First-principles data

crystal & symmetry & case & functional & remark & result \\
\hline
thermal ALD of Ni2Si on Ni-terminated δ-Ni2Si(100) (axes b < a < c) from NiCp(NO), then SiH3CH3 & - & doses: 10 Pa for 2 s then 100 Pa for 10 s, with 5 s purges & a mean-field microkinetic model on optB88-vdW//rev-vdW-DF2 (worse than guessing on published processes) & this model missed its lab check; the precursor already loosens a ligand as it lands; the model has no sink for the precursor's carbon, so any that stays limits growth; saturation is unsure, as dense layers rebuild the surface; no growth of Ni2Si, with solid C favoured; that may be false, as this functional puts deposition too far uphill & net GPC (Ni, 300 °C) 0.00 atoms/nm²; net GPC (Si, 300 °C) 0.00 atoms/nm²; net GPC (Ni, 400 °C) 0.00 atoms/nm²; net GPC (Si, 400 °C) 0.00 atoms/nm² \\
amorphous InGaZnO_x (In/Ga/Zn molar ratio 1/3/6) & - & O vacancy (charge +1; the missing O was bonded to 1 In and 2 Zn; nearest metals In at 2.0 Å, Zn at 2.5 Å, Zn at 2.9 Å, Zn at 2.9 Å and Zn at 3.0 Å) & HSE & not checked against measurements; a learned potential made the glass; it may ionize in a larger cell & E(q) − [E(q+1) + E(q−1)]/2 (positive means charge state q is never stable) 0.05 eV \\
the gas-phase ion-pair formation e⁻ + SiCl2(OH2) → SiCl(OH2)⁺ + Cl⁻ + e⁻ & - & - & B2GP-PLYP-D3(BJ)//ωB97X-D3(BJ) & not checked against measurements & thermodynamic threshold energy at 0 K 7.09 eV \\
pristine MgO (100) facet & - & C atom (in C2H3O2; bonded to 2 O and C) of reacted acetic acid (split into C2H3O2 (on Mg) and H (on O)), at a coverage of 0.71/nm² & r2SCAN ΔSCF on r2SCAN+rVV10 geometries & not checked against measurements; other products may be lower; less sure, as electrons probably drifted into a level that the hole pulls down & C 1s BE shift (reference: C attached to C and 2 O in AcOH vapor) -2.41 eV; core-hole screening contribution to the C 1s binding energy shift with respect to C bound to 2 O and another C in gaseous AcOH -1.54 eV \\
amorphous InGaZnO$_{4}$ quenched at 3 K/ps & - & O atom (bonded to 3 In and 1 Zn; to 3 In without the defect; 3.69 Å from the defect) at an O vacancy holding one H (charge -1; as H on metal; the missing O was bonded to 1 In, 1 Ga and 2 Zn; nearest metals Zn at 1.6 Å, Zn at 1.9 Å, Ga at 2.2 Å, In at 2.6 Å and Ga at 3.0 Å) & r²SCAN & such values missed their lab check; a learned potential made the glass; metals trap two of the electrons, and in HSE06 such forms are almost never as stable as charge +1 & ¹⁷O QCC (C_Q) 2.02 MHz; quadrupolar asymmetry 0.83 \\
BCl(NSi$_{2}$H$_{6}$)⁺ + Cl + 2e⁻ channel in electron ionization of gaseous BCl$_{2}$(NSi$_{2}$H$_{6}$) & - & - & r2SCAN-D4//ωB97X-D3(BJ) & not checked against measurements & thermodynamic threshold energy at 0 K 11.33 eV \\
NH$_{2}$/NH-terminated amorphous Si$_{3}$N$_{4}$ (4.3 NH$_{2}$/nm², 4.3 NH/nm²) & - & band of the antisymmetric N-H stretch of NH2 bonded to Si (the higher in wavenumber of 2 such; one mode per cell), lateral cell size 1.2 nm² & GGA-PBEsol & one small patch, and a learned potential made the glass & mean bond distance of the stretching bonds 1.022 Å \\
pseudomorphic W/Pt(100) & - & 3 ML film & r2SCAN+rVV10 & - & vacuum level relative to the Fermi level 4.84 eV; d$_{min}$ between first-ML atoms and substrate Pt 2.71 Å; net Bader charge per atom of the first layer 0.51 e; surface-layer spin moment per atom, magnitude, from Hirshfeld analysis 0.00 μB; top-layer ε$_{d}$ relative to E$_{F}$ 0.02 eV \\
Si-doped (10$\bar{1}$2)[1$\bar{2}$10] symmetric tilt GB in hcp Ru & - & area per solute atom of 0.69 nm² & r²SCAN & this method missed its lab check & segregation energy at the preferred site with respect to the substitutional position in bulk Ru (negative = exothermic) -1.07 eV \\
wurtzite AlN & P63mc & C on Al's site, charge -2, spin 1/2, about Cs symmetry, nucleus: Al with 4 N at 1.88 to 1.95 Å, 3.15 Å from the atom with the most spin, mean of 2 alike & r2SCAN on HSE06 geometries & this charge is never the stable one & e²qQ/h of ²⁷Al -3.56 MHz; net spin within the atom's Voronoi cell 0.013 electrons \\
Sr-doped tetragonal (P42/nmc) HfO$_{2}$ with Sr on 6.25% of cation sites and compensating vacancies on 3.12% of O sites & - & film constrained in plane to the (111) net of the polar phase, biaxially strained by -2%, own lowest-energy orientation, alloy modeled by one Hf$_{30}$Sr$_{2}$O$_{62}$ SQS & HSE06 on r2SCAN+rVV10 geometries & not checked against measurements; the tetragonal cell is distorted, and is tetragonal only on average & calculated band gap (counting any defect levels) 5.79 eV \\
gas-phase dissociation AlCpCl2 → AlCl2 + Cp & - & - & CCSD(T)//ωB97X-D3(BJ) & not checked against measurements & 0 K bond dissociation energy 3.43 eV \\
decomposition of adsorbed Al(N(CH$_{3}$)$_{2}$)Br to adsorbed AlBr and N(CH$_{3}$)$_{2}$ on the Al/Sc termination of Al$_{3}$Sc(111) & - & - & RPBE//rev-vdW-DF2 & this method puts whole depositions too far uphill & reaction energy at infinite separation of the adsorbed species 0.29 eV \\
fluorinated β-Ga$_{2}$O$_{3}$(010) with 11.6×10¹⁴ F/cm² & - & reaction Ga* + 3 F* + NH3(g) → Ga vacancy + GaF3(NH3)(g) at a top Ga atom (originally bonded to 3 F and 2 O), lateral cell area of 1.37 nm² & ωB97M-V//r2SCAN+rVV10 & not checked against measurements; the surface is metastable, as it has a lower form & energy change of the overall reaction per etched atom 3.24 eV \\
gaseous W(N2) & - & name: (dinitrogen)tungsten & r2SCAN-D4//ωB97X-D3(BJ) & not checked against measurements; a ground state's spin is unsure & EA_ad 1.29 eV; anion VDE 1.27 eV \\
surface reaction SiCl$_{2}$N(C(CH$_{3}$)(NCH(CH$_{3}$)$_{2}$))(CH(CH$_{3}$)$_{2}$)(ads) → SiClN(C(CH$_{3}$)(NCH(CH$_{3}$)$_{2}$))(CH(CH$_{3}$)$_{2}$)(ads) + Cl(ads) on NiSi(111) with Ni/Si termination & - & - & harmonic transition-state theory on rev-vdW-DF2 & this method missed its lab check on barriers; the barrier may be too low, as DFT didn't follow the whole path & log10(k$_{f}$/s⁻¹) at 200 °C 9.3; log10(k$_{f}$/s⁻¹) at 300 °C 9.8; log10(k$_{f}$/s⁻¹) at 400 °C 10.2 \\
the aqueous cleavage of the Mo-O bond of MoO2(OH)-OMoO2OH (a cluster model of MoO3) by HF & - & 3 further explicit waters, etchant at 1 mol/L, a path on which the metal first binds the new group & ωB97M-V/C-PCM//B3LYP-D4 & this method missed its lab check; includes the metal's uptake of water; the metal may hold too few waters; forms with a further bridge, which can be much lower, were left out & free energy of the pre-reaction complex with respect to the isolated reactants at 25 °C 36.6 kJ/mol; G$_{rel}$ of the Mo–F bond-forming, H-transfer transition state TS1 (25 °C, zero at separated reactants) 35.4 kJ/mol; ΔG(INT) relative to isolated reactants (bond unbroken, new metal-bound group other than H₂O, T = 25 °C) -43.5 kJ/mol; ΔG of TS2 vs. separated reactants (Mo–O cleavage, 25 °C) 38.0 kJ/mol; Gibbs free energy of the product complex relative to the separated reactants at 25 °C 20.6 kJ/mol \\
amorphous SiO$_{2}$ with a surface OH density of 4.1 nm⁻² & - & etch step (*O)Si(OH)3 + H2O(g) + H2O(g) → *OH + H2O(g) + Si(OH)4(g) (H2O breaking the last Si-O back bond, with a second H2O as the proton's relay; once the site has reacted with 2 H2O), reaction site: Si, initial bonds to O: 1.61, 1.61, 1.63 and 1.65 Å, bond broken: 1.63 Å, cell area: 1.45 nm² & RPBE//r2SCAN+rVV10 & r2SCAN+rVV10 missed its lab check on barriers; a higher saddle may lie on the way; one patch of a glass that a learned potential made; one site of one small amorphous model; the surface is metastable, as it has a lower form & E$_{a}$ (from the adsorbed state) 1.92 eV; transition-state energy relative to the separated reactants 1.53 eV; ΔE‡_rev (adsorbed products → TS) 1.82 eV; overall activation energy (maximum energy rise from any state to any later state, desorption included) 1.92 eV \\
substoichiometric antipolar Pbca Hf$_{0.25}$Zr$_{0.75}$O$_{2}$ missing 3.12% of its oxygen atoms, with the vacancies uncompensated & - & zero external stress, random alloy modelled by one Zr$_{24}$Hf$_{8}$O$_{62}$ SQS & HSE06 on r2SCAN+rVV10 geometries & not checked against measurements & HOMO energy relative to the polar Pca2_1 phase, anion-aligned -0.07 eV; CBO with respect to the polar Pca21 phase, aligned at the anions -0.02 eV \\
a free-standing (10-10) film of 6 cation layers cut from wurtzite (P63mc) ZnO & - & 2×1 cell, with 2 HF taken up on each face per 34 Å² cell & PBEsol on r2SCAN+rVV10 geometries & not checked against measurements; sensitive to the arrangement of H & absolute electrostatic potential energy difference between the vacuum regions on either side of the slab 0.01 eV \\
gas-phase dissociative electron attachment e⁻ + TeH(NMe2) → TeH⁻ + NMe2 & - & - & PBE0-D3(BJ)//ωB97X-D3(BJ) & not checked against measurements & thermodynamic threshold energy at 0 K -0.40 eV \\
pristine RuAl (110) facet & - & surface Ru atom (bonded to 6 Al and 4 Ru, and to Br of the adsorbate; 0.1 Å above the adsorbate-free surface's top heavy atom; one of 2 alike) beside adsorbed atomic Br, at a coverage of 1.00/nm² & r2SCAN on r2SCAN+rVV10 geometries & - & ground-state Bader charge of Ru -1.53 e; Bader charge of Ru with the core hole (hole charge included) -1.40 e \\
B–Mo pair (neutral atoms, isolated) & - & zero of energy at infinitely separated atoms, lowest electronic state obtained & scalar-relativistic r2SCAN & not checked against measurements & interaction energy at a separation of 0.4 Å 864.9 eV; interaction energy at a separation of 0.45 Å 624.6 eV; interaction energy at a separation of 0.5 Å 462.4 eV; interaction energy at a separation of 0.6 Å 268.0 eV; interaction energy at a separation of 0.7 Å 160.1 eV; interaction energy at a separation of 0.8 Å 95.44 eV \\
Zr single atom on freestanding 1H-MoS$_{2}$ (monolayer) with a 21.8° tilt grain boundary of 5-7 dislocation cores and S-S bonds & - & - & rev-vdW-DF2 on r2SCAN+rVV10 geometries & the same calculation in r2SCAN+rVV10 missed its lab check & E$_{b}$ at the lowest-energy site, relative to the free atom (positive = bound) 8.21 eV; energy at the penetration transition state, referenced to the free atom -6.52 eV; ΔE at the most stable site, relative to an adatom on the defect-free sheet -4.81 eV; relative energy of the pass-through transition state (zero: adatom on pristine sheet) -3.12 eV \\